First-principles data

r2SCAN+rVV10 predicts that the etch step (*Si)SiF3 + *Si-F → *Si-*Si + SiF4(g) (SiF4 leaving, with a neighbour's F; once the site has reacted with 2 F2) on Si(110), with one F on each top Si atom (1.25 nm² cell) (remark: the saddle covers only a later part of the step) has a Si-F distance at the transition state (a bond that the reaction forms) of 1.90 Å, a scissile Si–F bond length in the transition structure of 1.71 Å and a TS bond distance of the Si–Si bond cleaved in the reaction of 3.19 Å. r2SCAN+rVV10 gives the etch step (*O)SiF3 + COF2(g) → *OCOF + SiF4(g) (COF2 breaking the last Si-O back bond; once the site has reacted with 1 HF) on α-quartz SiO2(0001) with 9.7 geminal silanols per nm² (1.44 nm² cell) a Si-F distance at the transition state (a bond that the reaction forms) of 2.07 Å, a O-C distance at the transition state (a bond that the reaction forms) of 1.74 Å, a scissile F–C bond length in the transition structure of 1.45 Å, a scissile Si–O bond length in the transition structure of 1.82 Å and a lower limit of the transition-state imaginary vibrational frequency of 260 cm^-1.